[harmonic transition-state theory on rev-vdW-DF2] reaction Ru(PhEt)(chd)* → Ru(cyclo[C(CH2CH2)CHCHCHCHCH])(chd)* + H* on Ru(10-15) precovered with 5.9 CO per nm², 1.69 nm² cell, PhEt: ethylbenzene, chd: 1,3-cyclohexadiene (remark: this method missed its lab check on clean surfaces' barriers; may be too fast, as any rise to the separated fragments isn't counted): log10(reaction probability per collision from the gas) at 300 °C, site blocking by the layer ignored = 0.0